SevenNet-l3i5 (machine-learned potential) predicts that GaBP2 (P-4m2, tetragonal) has a lowest ω_opt(Γ) (< 0 if imaginary) of 83.08 cm^-1.
PET-MAD-S 1.6 (machine-learned potential) gives NaInBr4 (R-3m) a lowest ω_opt(Γ) (< 0 if imaginary) of -92.13 cm^-1.
PBEsol predicts that CoTa2 (Fm-3m) has a lowest ω_opt(Γ) (< 0 if imaginary) of 158.3 cm^-1.
GFN1-xTB (tight binding) predicts that Ga4InN5 (R3m, rhombohedral) has a lowest ω_opt(Γ) (< 0 if imaginary) of 53.01 cm^-1.
r2SCAN gives cubic TiCaO3 (at p = 8 GPa) a lowest ω_opt(Γ) (< 0 if imaginary) of -69.49 cm^-1.
MACE-MPA-0 (machine-learned potential) predicts that Ga2BP3 (P3m1, trigonal) has a lowest ω_opt(Γ) (< 0 if imaginary) of 74.35 cm^-1.
PET-OMat-S (machine-learned potential) predicts that W2TeS6O3 (Cmmm, orthorhombic) has a lowest ω_opt(Γ) (< 0 if imaginary) of -110.5 cm^-1.
MACE-MPA-0 (machine-learned potential) predicts that Tl2Na4CSe (R-3m, rhombohedral) has a lowest ω_opt(Γ) (< 0 if imaginary) of -55.17 cm^-1.
PBEsol gives 2H-GaAs (uniaxially strained by +0.75% along [0001]) a lowest ω_opt(Γ) (< 0 if imaginary) of 54.15 cm^-1.
SevenNet-l3i5 (machine-learned potential) predicts that NiK2O2 (I4/mmm, tetragonal) (under biaxial strain of -1.2% in the (001) plane) has a lowest ω_opt(Γ) (< 0 if imaginary) of 99.15 cm^-1.
AM05 gives Li3LaPAs (P3m1) a lowest ω_opt(Γ) (< 0 if imaginary) of 105.1 cm^-1.
PBEsol gives Cd4KP3 (R-3m, rhombohedral) (+3% biaxial strain in (0001), no Poisson relaxation) a lowest ω_opt(Γ) (< 0 if imaginary) of 37.45 cm^-1.
MACE-MPA-0 (machine-learned potential) gives LuTaO4 (Pc) a lowest ω_opt(Γ) (< 0 if imaginary) of 94.25 cm^-1.
SevenNet-0 (machine-learned potential) gives Ni5CoFeMn (Pmmm, orthorhombic) a lowest ω_opt(Γ) (< 0 if imaginary) of 111.7 cm^-1.
PBE gives Mg4SeTe3 (P-4m2) a lowest ω_opt(Γ) (< 0 if imaginary) of 47.53 cm^-1.
PET-MAD-S 1.6 (machine-learned potential) gives HfTeF2 (P4/mmm, tetragonal) a lowest ω_opt(Γ) (< 0 if imaginary) of 45.70 cm^-1.
PBEsol gives Na4SSe (P4/mmm, tetragonal) (under biaxial strain of -2% in the (001) plane) a lowest ω_opt(Γ) (< 0 if imaginary) of 112.9 cm^-1.
PBE predicts that Al2AsSb (R3m, rhombohedral) (under biaxial strain of -1% in the (11-20) plane) has a lowest ω_opt(Γ) (< 0 if imaginary) of 57.39 cm^-1.
EAM (force field) gives CoPtCu (P3m1) a lowest ω_opt(Γ) (< 0 if imaginary) of 75.38 cm^-1.
PBE gives AlGa3N4 (P-43m, cubic) a lowest ω_opt(Γ) (< 0 if imaginary) of 185.9 cm^-1, an orientationally averaged electronic relative permittivity ε_r,∞ of 5.603, a long-wavelength index of refraction (isotropic average) of 2.367 and an optical anisotropy Δn (n_e − n_o) of 0.000.
SevenNet-0 (machine-learned potential) predicts that In2SiO5 (Pnma, orthorhombic) has a lowest ω_opt(Γ) (< 0 if imaginary) of 37.60 cm^-1.
PBEsol gives ThRu2Pb2 (I4/mmm) a lowest ω_opt(Γ) (< 0 if imaginary) of -27.88 cm^-1.
SevenNet-0 (machine-learned potential) predicts that Co2CO (P-6m2, hexagonal) has a lowest ω_opt(Γ) (< 0 if imaginary) of -324.4 cm^-1.
r2SCAN+D3(BJ) predicts that BiLiMg (F-43m, cubic) has a lowest ω_opt(Γ) (< 0 if imaginary) of 129.2 cm^-1.